Simulation summary

r²SCAN predicts that the (113) facet of Hf3CoGe3 (hafnium cobalt germanide) (C2/m) (spin polarization neglected) has an electron work function of 4.5 eV.
r²SCAN predicts that the (102) anti-ThCr2Si2-type Er2BiO2 surface has an electron work function of 3.6 eV.
r²SCAN predicts that the (311) facet of Sc2AlB6 (scandium aluminum boride) (Pbam) has an electron work function of 4.1 eV.
r²SCAN predicts that the (201) facet of YHf3N4 (yttrium hafnium nitride) (C2/m) has an electron work function of 3.1 eV.